DFT results

r²SCAN gives a neutral Se vacancy in Cu2BiInSe4 [I-42m] (32-atom cell) a calculated max. energy gap near EF of 0.549 eV and a calculated HOMO-LUMO energy gap ΔEHL of 0.549 eV.

HSE predicts that BaLaAuTe3 [Cmcm] has a calculated max. energy gap near EF of 1.412 eV and a calculated HOMO-LUMO energy gap ΔEHL of 1.412 eV.